First-principles data

[RPBE//rev-vdW-DF2] the reaction Ni(acac)2* → Ni(acac)* + acac* on Ni/Si-terminated NiSi(111) precovered with 3.9 CH3 per nm², 1.54 nm² cell, acac: acetylacetonate (remark: the path may rise further; a lower path may have been missed; any barrier to entering the layer is left out; only an estimate, as no saddle converged; DFT didn't follow the whole path): energy of the transition state relative to the gas-phase reactant = 1.75 eV
[HSE06] alpha-quartz silica (space group #154), defect pair of B replacing Si and Hf replacing Si, in its lowest form at each charge (remark: not checked against measurements): relaxation volume (charge 0) = 7.7 Å³
[RPBE-D3//r2SCAN+rVV10] atomic N adsorbed on bare GaSb(110), coverage 0.63 per nm² (remark: the same calculation in r2SCAN+rVV10 missed its lab check; a bond of the surface opens): adsorption energy (negative if bound) = -3.39 eV, adsorption energy (against half a free N2 molecule) = 1.67 eV
[HISS] Ga_Si near the Si3N4/GaN heterointerface on the polar faces, 2.8 Å into the amorphous Si3N4 from interface 2, the N face, (000-1), of GaN against Si3N4, at a site bonded to 4 N (remark: one site in one model; shallow levels aren't counted): stable charge with the Fermi level at the VBM of GaN = 0.00 e, stable charge with the Fermi level at the CBM of GaN = -1 e